compound	system	functional	remark	Bader atomic charge of Sn [e]	Q_Bader(ligands, total) [e]	outward displacement of the Sn atom [Å]	shortest surface bond of the Sn atom [Å]	CN of Sn to the surface (remaining bonds, excluding ligands)
bare rutile SnO2(110)	top Sn atom (originally bonded to 5 O) carrying 3 dmae (the surface has 3 H on its O atoms; dmae = 2-dimethylaminoethoxide), 1.29 nm² cell	r2SCAN+rVV10	a state may be metastable; crowded by its periodic images; sensitive to the slab's thickness	2.51	-1.61	2.48	2.11	3